First-principles data

Compound & Case & Method & Remark & Result \\
\hline
surface reaction SiF$_2$I_ads → SiFI_ads + F_ads on CoSi(100), Co/Si termination & - & RPBE//rev-vdW-DF2 & not checked against measurements & energy of reaction with all species adsorbed separately 0.55 eV \\
HNMe2 adsorbed on Si(111), with one CH3 on each top Si atom & coverage 0.87 per nm², intact & rev-vdW-DF2//r²SCAN+rVV10 & not checked against measurements & E$_{slab}$+ads − E$_{slab}$ − E$_{ads}$,free -0.26 eV \\
gas-phase reaction Al(CH3CH(CH2)CH3)2(hfac) → Al(CH3CH(CH2)CH3)2 + hfac & hfac: hexafluoroacetylacetonate & PBE0-D3(BJ) & not checked against measurements & ΔH$_{rxn}$ at 298 K 565.8 kJ mol⁻¹; reaction entropy at 298 K and 1 bar 231 J/(mol K) \\
amorphous InGaZnO$_4$ quenched at 270 K/ps & H atom (of a hydroxyl; nearest O at 0.983 and 2.11 Å; its O has Ga at 2.00 Å (which has 4 O), Zn at 2.04 Å (4 O), Zn at 2.10 Å (4 O)) at interstitial H (charge +1; as a hydroxyl; nearest metals Ga at 2.4 Å, Zn at 2.4 Å, Zn at 2.6 Å, Zn at 2.9 Å and Zn at 3.2 Å) & LAK on r²SCAN geometries & such values missed their lab check, which had only other elements; a learned potential made the glass & ²H quadrupole coupling C_Q (eQV_zz/h) 0.244 MHz; quadrupolar asymmetry 0.09 \\
AlN:Mg,Zr (16.7 and 16.7 cat%, respectively), layered hexagonal structure with the layers fixed flat & unstressed, disorder represented by a single Al$_{32}$Mg$_8$Zr$_8$N$_{48}$ quasirandom cell & HSE06 on r²SCAN+rVV10 geometries & not checked against measurements & energy above the wurtzite phase 97.6 meV per formula unit \\
Al-terminated θ-CuAl2(110) with 8.0 C atoms per nm², deposited at random and annealed & mean of 2 samples, cut with its top layer 1.35 Å above the next (Al) layer, termination variant 1, 163 Å² surface cell & r²SCAN & not checked against measurements & fraction of reflected electrons with conserved in-plane wavevector 0.30; fraction of electron reflection that is interband 0.47 \\
an isolated pair of neutral Li and Os atoms & lowest electronic state found & scalar-relativistic r²SCAN & - & energy of the next electron configuration found above the lowest at 0.2 Å separation 0.70 eV; energy of the next electron configuration found above the lowest at 0.25 Å separation 0.35 eV; energy of the next electron configuration found above the lowest at 0.3 Å separation 0.14 eV; energy of the next electron configuration found above the lowest at 0.35 Å separation 0.76 eV; energy of the next electron configuration found above the lowest at 1.2 Å separation 0.45 eV; energy of the next electron configuration found above the lowest at 1.3 Å separation 0.22 eV \\
antimony-doped ZrO$_2$ in the polar Pca2_1 phase, Sb on 12.5% of cation sites with compensating V_O on 3.12% of O sites & zero stress, single Zr$_{28}$Sb$_4$O$_{62}$ SQS, single domain, axis 1 ∥ long axis, axis 3 ∥ P (fluorite reference) & LDA & not checked against measurements & stiffness coefficient C44 75 GPa; stiffness coefficient C55 65 GPa; stiffness coefficient C66 100 GPa \\